Calculated properties

* RbTlAsS$_{3}$ (space group C2/m): r²SCAN+rVV10 formation enthalpy -0.60 eV/atom
* CuMgTi(PO4)3 (space group R3c): r2SCAN formation enthalpy -2.38 eV/atom
* gamma-selenious anhydride (space group Pmc2$_{1}$): r²SCAN+rVV10 formation enthalpy -0.75 eV/atom; vs experimental value: SeO2 (P42/mbc): formation enthalpy -230 kJ/mol (298 K)
* Sc$_{3}$Pt (space group Pnma): r2SCAN formation enthalpy -0.76 eV/atom
* diindium pentatelluride(II): r²SCAN+rVV10 formation enthalpy -0.31 eV/atom; vs experimental value: In2Te5 (phase not stated): formation enthalpy -191.7 kJ/mol
* Sr$_{2}$Au$_{5}$Zn$_{5}$ (space group Pmmm): r2SCAN formation enthalpy -0.48 eV/atom
* Ba$_{8}$Ga$_{2}$Sn (space group C2/m): r2SCAN formation enthalpy -0.36 eV/atom
* LaFe$_{2}$Si$_{2}$ (space group I4/mmm): r2SCAN formation enthalpy -0.48 eV/atom
* LaPt$_{5}$Sb (space group R$\bar{3}$): r2SCAN formation enthalpy -0.79 eV/atom
* CaAc$_{2}$H$_{8}$ (space group Immm): r2SCAN formation enthalpy -0.67 eV/atom
* Ni4AlSi3 (space group R3): r2SCAN formation enthalpy -0.49 eV/atom
* La$_{2}$Pt$_{4}$Al$_{3}$ (space group Cmce): r2SCAN formation enthalpy -1.16 eV/atom